First-principles data

| Crystal | Case | Theory | Remark | Thermochemical threshold energy at 0 K [eV] |
|---|---|---|---|---|
| gas-phase DEA reaction RuO2F + e⁻ → RuOF + O⁻ | - | r2SCAN-D4//ωB97X-D3(BJ) | not checked against measurements; a ground state's spin is unsure | 3.87 |
| gas-phase dissociative ionization e⁻ + GeHMeCl2 → GeHMeCl⁺ + Cl + 2 e⁻ | - | ωB97M-V//ωB97X-D3(BJ) | not checked against measurements | 11.56 |
| the gas-phase ion-pair formation e⁻ + (SiMeCl2)2 → SiMeCl2⁺ + SiMeCl2⁻ + e⁻ | parent molecule: 1,1,2,2-tetrachloro-1,2-dimethyldisilane | B2GP-PLYP-D3(BJ)//ωB97X-D3(BJ) | not checked against measurements | 8.48 |
| dissociative attachment of a free electron to TaCl4(OAc) (gas phase, products TaCl3(OAc)⁻ and Cl) | - | PBE0-D3(BJ)//ωB97X-D3(BJ) | not checked against measurements; a ground state's spin is unsure | 2.38 |
| neutral loss of NH2 on electron ionization of gaseous SnF(NH2)2 (products: SnF(NH2)⁺ + NH2 + 2 e⁻) | - | ωB97M-V//ωB97X-D3(BJ) | not checked against measurements | 10.18 |
| electron-induced dipolar dissociation of gaseous CHBrI2 into Br⁻ and CHI2⁺ | - | CCSD(T)//ωB97X-D3(BJ) | not checked against measurements | 6.93 |
| polar dissociation of an isolated GaCl2(PH3) molecule to GaCl2⁻ and PH3⁺ by electron impact | - | B2GP-PLYP-D3(BJ)//ωB97X-D3(BJ) | not checked against measurements | 7.15 |
| electron-induced dipolar dissociation of gaseous GeClBr2 into Br⁻ and GeClBr⁺ | - | PBE0-D3(BJ)//ωB97X-D3(BJ) | not checked against measurements | 8.07 |
| gas-phase dissociative attachment (e + CH2=CHCN → H + CH2CCN⁻) | parent molecule: acrylonitrile | PBE0-D3(BJ)//ωB97X-D3(BJ) | not checked against measurements | 2.46 |
| gas-phase DEA reaction MoO2S + e⁻ → MoO2 + S⁻ | - | B2GP-PLYP-D3(BJ)//ωB97X-D3(BJ) | not checked against measurements | 2.47 |
| gas-phase dissociative ionization e⁻ + MnMe(CO)2 → Mn(CO)2 + CH3⁺ + 2 e⁻ | - | PBE0-D3(BJ)//ωB97X-D3(BJ) | not checked against measurements | 12.03 |
| gas-phase dissociative ionization e⁻ + MoCp(allyl) → Mo(allyl) + Cp⁺ + 2 e⁻ | - | ωB97M-V//ωB97X-D3(BJ) | not checked against measurements; a ground state's spin is unsure | 12.68 |
| gas-phase dissociative electron attachment e⁻ + SiH3Et → SiH3 + C2H5⁻ | - | PBE0-D3(BJ)//ωB97X-D3(BJ) | not checked against measurements | 3.81 |
| gas-phase EI fragmentation pathway SiHF2I + e⁻ → SiHF2 + I⁺ + 2e⁻ | - | B2GP-PLYP-D3(BJ)//ωB97X-D3(BJ) | not checked against measurements | 13.58 |
| EI fragmentation Ir(CO)3(NO) + e⁻ → [NO]⁺ + Ir(CO)3 + 2e⁻ (gas phase) | - | ωB97M-V//ωB97X-D3(BJ) | not checked against measurements; far from the other functionals | 11.08 |
| gas-phase dissociative ionization e⁻ + Si(OMe)2(OiPr) → Si(OMe)2⁺ + OiPr + 2 e⁻ | - | r2SCAN-D4//ωB97X-D3(BJ) | not checked against measurements | 11.25 |
| neutral loss of NH2 on electron ionization of gaseous YBr2(NH2) (products: YBr2⁺ + NH2 + 2 e⁻) | - | B2GP-PLYP-D3(BJ)//ωB97X-D3(BJ) | not checked against measurements | 10.82 |
| gas-phase DEA reaction COCl2 + e⁻ → CCl2 + O⁻ | - | B2GP-PLYP-D3(BJ)//ωB97X-D3(BJ) | not checked against measurements | 5.81 |
| gas-phase dissociative ionization e⁻ + NiPr → iPr + N⁺ + 2 e⁻ | parent molecule: isopropylnitrene | B2GP-PLYP-D3(BJ)//ωB97X-D3(BJ) | not checked against measurements | 17.50 |
| EI fragmentation MnCl(CO)3 + e⁻ → [CO]⁺ + MnCl(CO)2 + 2e⁻ (gas phase) | - | r2SCAN-D4//ωB97X-D3(BJ) | not checked against measurements | 15.51 |
| EI fragmentation GaH(NH3) + e⁻ → [NH3]⁺ + GaH + 2e⁻ (gas phase) | - | PBE0-D3(BJ)//ωB97X-D3(BJ) | not checked against measurements | 10.45 |
| gas-phase dissociative ionization e⁻ + Ir(Me-amd)(C2H4) → Ir(Me-amd) + C2H4⁺ + 2 e⁻ | Me-amd: N,N'-dimethylacetamidinato | B2GP-PLYP-D3(BJ)//ωB97X-D3(BJ) | not checked against measurements | 12.96 |
| the gas-phase dissociative electron attachment e⁻ + PI3 → PI2⁻ + I | - | CCSD(T)//ωB97X-D3(BJ) | not checked against measurements | -0.33 |
| gas-phase ion-pair formation e⁻ + H2 → H⁺ + H⁻ + e⁻ | parent molecule: hydrogen | CCSD(T)//ωB97X-D3(BJ) | not checked against measurements | 17.31 |